Simulation summary

formula; space group; method; result; measured
LaIn3 intermetallic; Pm-3m; r²SCAN; "modulus of rigidity 29 GPa; modulus of elasticity in tension 75 GPa"; -
Ag2MgTiS4; C2/m; r²SCAN; magnetic moment 0.0 μB per atom; -
CuZn(OH)4; P21; r2SCAN+rVV10; magnetic moment 0.0 μB per atom; -
LuBi2Se4Cl; C2/m; r2SCAN+D3; E_f -1.1 eV atom⁻¹; -
ordered Cs0.5Rb0.5VF3; Fm-3m; r2SCAN+U; average volume per atom 15 Å^3/atom; -
scandium platinum silicide Sc2Pt3Si2; Pbam; r²SCAN; magnetic moment 0.0 μB per atom; -
rubidium nickel hydride Rb2NiH4; I4/mmm; r²SCAN; E_f -0.2 eV atom⁻¹; -
MnO(OH); C2/c; r2SCAN+U; E_f -1.6 eV atom⁻¹; MnO(OH) (monoclinic, P21/c): formation enthalpy -577 kJ/mol (298 K)
thallium lead chloride TlPbCl3; Cmcm; r2SCAN+rVV10; E_f -1.3 eV atom⁻¹; -
Sc2IrCu intermetallic; Fm-3m; PBE; "mass density 8.43 g/cm3; decomposition energy (negative if stable) -44 meV per atom; cohesive energy 5.47 eV atom⁻¹; N(EF) 0.59 per eV per atom"; -
potassium tin arsenide KSnAs; P63mc; optB86b-vdW; mass density 4.11 g/cm3; -
Cs2(N3)Br; P4/mbm; r2SCAN+rVV10; "mass density 4.03 g/cm3; decomposition energy (negative if stable) -7 meV per atom; cohesive energy 3.77 eV atom⁻¹"; -